DFT results

According to PW91, trigonal MgCdSTe (No. 156) ((0001)-plane biaxial strain: +2%) (remark: without LO-TO splitting) has a highest optical phonon frequency at Γ of 329 cm⁻¹. According to MACE-MPA-0 (machine-learned potential), tetragonal TiCrCN (No. 123) (remark: not the ground state; without LO-TO splitting) has a highest optical phonon frequency at Γ of 395 cm⁻¹. At the LDA level, Ti2S3Se (P3m1) (remark: without LO-TO splitting) shows a highest optical phonon frequency at Γ of 402 cm⁻¹. According to PBEsol, cubic Au4NBr (No. 215) (remark: without LO-TO splitting) has a highest optical phonon frequency at Γ of 658 cm⁻¹.